Calculated properties

According to HSE06, Li3AcAs2 (space group C2/m, #12) has a Voigt–Reuss–Hill shear modulus of 39.12 GPa, a Hill Young's modulus E_H of 93.57 GPa, a Voigt-Reuss-Hill Poisson ratio ν_VRH of 0.196, a longitudinal wave speed c_L in a polycrystal of 4.372 km/s, a polycrystalline transverse sound velocity of 2.688 km/s and a θ_D from elastic constants of 323.6 K.
At the PBEsol level, the (10-10) surface of Mg6Ir2Ag (space group P-3m1) (7.9 Å film) (remark: doubtful) shows a density of states within about 0.2 eV of the Fermi energy of 0.439 states/eV per atom.
According to HSE06@PBE, Na3As-type Na3P has a calculated E_g of 1.14 eV.
At the HSE06 level, TiTaO4 (space group P21/c, #14) shows a highest spin magnetic moment among all atomic sites of 0.743 μ_B.